clean a-Al2O3 slab, surface Al atom (bonded to 3 O, and to F of the adsorbate; 0.6 Å below the adsorbate-free surface's top heavy atom) beside reacted HF (split into F (on Al) and H (on O)), coverage 0.90 per nm² by r2SCAN on r2SCAN+rVV10 geometries (remark: one small patch, and a learned potential made the glass; other products may be lower) -> Q_Bader of Al (ground state) 2.49 e, Bader charge on core-ionised Al, counting the hole's positive charge 3.00 e
Ru(0001)-p(2×2)-O (θ = 1/4, hcp sites), C atom (bonded to 3 H and C; one of 2 alike) of intact adsorbed 3-hexyne, coverage 0.99 per nm² by r2SCAN ΔSCF on r2SCAN+rVV10 geometries (remark: not checked against measurements) -> core-level C 1s binding-energy shift (relative to C bonded to 3 H and C in gaseous hexyne, after adding the adsorbate-free surface's work function) -1.02 eV, initial-state part of the C 1s shift (relative to C bonded to 3 H and C in gaseous hexyne, after adding the adsorbate-free surface's work function) 1.59 eV, final-state (screening) part of the C 1s shift (relative to C bonded to 3 H and C in gaseous hexyne, after adding the adsorbate-free surface's work function) -2.61 eV
sinoite (disilicon dinitride oxide), P substitutional on Si, in its lowest form at each charge by hybrid DFT (HSE06) (remark: not checked against measurements) -> ΔEf (q = -1, EF = E_VBM) at a hydrostatic volume change ΔV/V0 = -1.5% 93 meV, ΔEf (q = -1, EF = E_VBM) at a hydrostatic volume change ΔV/V0 = +1.5% -84 meV, ΔE_form (-2% biaxial strain, (001) plane, q = -1, EF at VBM) 326 meV, ΔE_form (+2% biaxial strain, (001) plane, q = -1, EF at VBM) -265 meV, formation energy change ΔE_form at the VBM for defect charge -1 (uniaxial stress ∥ [100], -1% strain) 19 meV, formation energy change ΔE_form at the VBM for defect charge -1 (uniaxial stress ∥ [100], +1% strain) -24 meV
O at the asymmetric 52.2° grain boundary (3 -4 0)/(2 -11 10) (Σ75) in fcc Rh, lowest arrangement found, 3.69 solute atoms per nm² by PBEsol + Landauer transport (remark: the same calculation in r2SCAN missed its lab check on pure metals' clean boundaries; the solute changed the boundary's structure; a lower structure may exist) -> excess specific resistance relative to the clean boundary 0.068 fΩ m², Sharvin-corrected specific resistance 0.491 fΩ m², mean electron reflection probability for incidence from the (3 -4 0) grain 53.5 %, mean electron reflection probability for incidence from the (2 -11 10) grain 52.9 %, specific Landauer conductance (per unit area) 1.083 ×10¹⁵ S/m²
β-Si3N4(0001) with 6.0 Cl and 6.0 NH per nm², recoil ejection of Cl from the surface, kick along the outward normal to the Cl atom, which has 1 Cl-Si bond to the surface and is outermost, 1.50 nm² cell at 0 K by HSE06 on r2SCAN geometries (remark: not checked against measurements) -> unrelaxed removal energy of neutral Cl (all atoms fixed) 4.79 eV
originally adsorbate-free amorphous HfO2 following oxygen-to-fluorine exchange (0.8 O removed per nm², 2 F added per O removed), 1.20 nm² cell by r2SCAN+rVV10 (remark: one patch of a glass that a learned potential made) -> vacuum level offset between the modified and unmodified surfaces (modified minus unmodified), referenced to the bulk-like region of the slab 0.30 eV
amorphous GaZnO_x (Ga/Zn = 1/5), O atom (neighbours Zn at 1.92 Å (which has 4 O), Zn at 1.93 Å (3 O), Zn at 2.00 Å (4 O), Zn at 2.03 Å (3 O); 2.46 Å from the defect) at an O vacancy holding one H (charge +1; as H on metal; the missing O was bonded to 4 Zn; nearest metals Zn at 1.7 Å, Zn at 2.1 Å, Zn at 2.7 Å, Zn at 2.7 Å and Ga at 3.2 Å) by LAK on r2SCAN geometries (remark: such values missed their lab check; a learned potential made the glass) -> ¹⁷O C_Q -1.96 MHz, asymmetry parameter η of the electric field gradient tensor 0.50
breaking of the Ge-O bond in a cluster model of GeO2, Ge(OH)3-OGe(OH)3, by HF with H3O⁺ participation in the aqueous phase, 3 further explicit waters, etchant at 1 mol/L, its parts already together, associative path by r2SCAN-D4/SMD//B3LYP-D4 (remark: this method missed its lab check; the change with temperature is unreliable) -> base-10 logarithm of the per-bond Eyring rate in s⁻¹ at 80 °C and a pre-associated etchant concentration of 1 mol L⁻¹ 7.1
(CuBr)2(g) → 2 CuBr(g) by B2GP-PLYP-D3(BJ)//ωB97X-D3(BJ) (remark: not checked against measurements) -> BDE(0 K) 2.36 eV
amorphous InZnO_x (In/Zn = 1/5), Zn atom (bonded to 4 O; 3.21 Å from the defect) at interstitial H (charge -1; as a hydroxyl; nearest metals Zn at 2.3 Å, Zn at 2.3 Å, Zn at 2.6 Å, Zn at 2.7 Å and Zn at 2.9 Å) by DFT (r2SCAN) (remark: not checked against measurements; a learned potential made the glass; it may ionize in a larger cell; metals trap two of the electrons, and in HSE06 such forms are almost never as stable as charge +1; without the cell's charged background, about 0.2 eV higher per unit of positive charge; with the core hole its sign may differ) -> Zn 1s BE shift (initial state only) vs. mean Zn BE of the defect-free film -0.07 eV, ΔEB(Zn 1s, initial state) with respect to the same site in the defect-free cell -0.02 eV
Zn_Ni substitutional defect at the (110) twin boundary of MnP-type NiSi, 1.47 solute atoms per nm² by DFT (PBEsol) (remark: not checked against measurements) -> segregation energy from the same sort of site in bulk NiSi (negative if bound) at the most stable site -0.50 eV
clean Cu(111), reaction HfCl4 → HfCl3* + Cl* at a full inhibitor layer of diethyl sulfide (bound by Et2S → C4H9S* + ½ H2; 2.7 per nm²), less one molecule per cell,, 1.48 nm² cell by r2SCAN+rVV10 (remark: the inhibitors move aside, over an unknown barrier) -> q_Bader of the reacting Cu atom at the transition state 0.02 e, q_Bader of the reacting Hf atom at the transition state 2.19 e, q_Bader of the reacting Cl atom at the transition state -0.61 e